Calculated properties

| compound | symmetry | system | functional | remark | result |
|---|---|---|---|---|---|
| Co/Si-terminated CoSi₂(110) with adsorbed cyclo-CH(SiI₃)CHCHCHCH | - | - | r2SCAN+rVV10//rev-vdW-DF2 | the same calculation in rev-vdW-DF2 missed its lab check | adsorption energy (negative if bound) -2.03 eV; formation energy (against HI(g), SiH4(g), CH4(g) and H2(g)) 2.47 eV |
| hydroxylated monoclinic ZrO2(-111), with 4.5 bridging OH per nm² | - | surface O atom (bonded to 3 Zr, and to Si of the adsorbate; 0.7 Å below the adsorbate-free surface's top heavy atom) beside intact adsorbed SiCl4, coverage 0.75 per nm² | r2SCAN ΔSCF on r2SCAN+rVV10 geometries | its lab check passed, but had no case like this; partly dissociated, with a bond stretched by over 18%; a bond of the surface opens | core-level O 1s binding energy (from the vacuum level of the adsorbate-free surface, calibrated to one measured line) 535.49 eV; core-level O 1s binding-energy shift (relative to the substrate's own line) 0.83 eV; initial-state part of the O 1s shift (relative to the substrate's own line) 0.49 eV; final-state (screening) part of the O 1s shift (relative to the substrate's own line) 0.34 eV |
| reaction of water with Si(SiH₃)₃-Cl (a cluster model for silicon previously etched with a halogen) that breaks the Si-Cl bond in aqueous solution | - | +6 explicit H2O, pure H2O, direct, no adduct | LC-ωPBE-D3(BJ)/SMD//B3LYP-D4 | this method missed its lab check | Gibbs energy of the reactant complex relative to the separated reactants (25 °C) 23.5 kJ/mol; Gibbs energy of the transition state relative to the separated reactants (Si-O forms, Si-Cl breaks and H transfer, 25 °C) 31.1 kJ/mol; Gibbs energy of the product complex relative to the separated reactants (25 °C) 0.3 kJ/mol |
| monoclinic HfO2 | P21/c | Nb on Hf's site next to Zr on Hf's site, charge 0, spin 1/2, about C1 symmetry, nucleus: O with 1 Nb at 2.00 Å and 2 Hf at 2.07 to 2.13 Å, 2.0 Å from the atom with the most spin | DD-PBE0 on HSE06 geometries | - | isotropic ¹⁷O hyperfine coupling a 3.91 MHz; axial ¹⁷O hyperfine coupling b (A∥ = a + 2b) -3.76 MHz; net spin on the atom (in its Voronoi cell) 0.028 electrons |
| a-InGaZnO (In:Ga:Zn = 2:1:3) | - | In atom (bonded to 5 O; 3.56 Å from the defect) at an O vacancy with two H 3.6 and 3.9 Å away (charge +2; as one H on metal and a hydroxyl; the missing O was bonded to 1 In and 3 Zn; the metals nearest to the vacant site are Zn at 1.7 Å, Zn at 2.2 Å, Zn at 2.2 Å, In at 2.5 Å and Zn at 3.0 Å) | HSE06 on r2SCAN geometries | such values missed their lab check, which had only other elements; a learned potential made the glass | quadrupole coupling C_Q of ¹¹⁵In 191 MHz |
| amorphous Si₃N₄ with 4.3 NH₂/nm² and 4.3 NH/nm² | - | band of the N-H stretch of hydrogen-bonded NH bonded to two Si (one mode per cell) at the reacting site before the step N-H* + Hf(NMe2)4 → N-Hf(NMe2)3* + HNMe2, simulation cell of 1.2 nm² | r2SCAN+rVV10 | one small patch, and a learned potential made the glass | mean length of the stretching bonds 1.015 Å; Cartesian force constant between the bond's two atoms (along the bond) 39.7 eV/Å²; hydrogen-bond length from H to N 2.03 Å |
| monoclinic Ga₂O₃ | - | vacancy–titanium complex (V_Ga–Ti_Ga), charge +1, spin 1/2, on the Ga site with 4 O at a mean 1.84 Å and the Ga site with 4 O at a mean 1.84 Å, about C2 symmetry, nucleus: Ga with 4 O at 1.82 to 1.87 Å, 3.53 Å from the atom with the most spin, mean of 2 alike | r2SCAN on HSE06 geometries | the ground state is unsure; may be spin-contaminated | quadrupole coupling eQVzz/h of ⁶⁹Ga -23.0 MHz; net spin on the atom (in its Voronoi cell) 0.004 electrons |
| amorphous Al2O3 on amorphous InGaZnO4 | - | O atom (bonded to 1 H at 0.98 Å, 1 Ga at 1.92 Å and 2 In at 2.23 to 2.47 Å; bonded to the added H; 5.8 Å into the amorphous InGaZnO4 from the interface) at C on O's site with added H (charge +7; 4.6 Å into the amorphous InGaZnO4 from the interface) in a stack | hybrid DFT (HSE06) | one small model of the interface; includes a wider rearrangement of the stack; an unsure alignment; atoms move off their sites | intrinsic-atomic-orbital (IAO) charge of O (ground state) -0.73 e |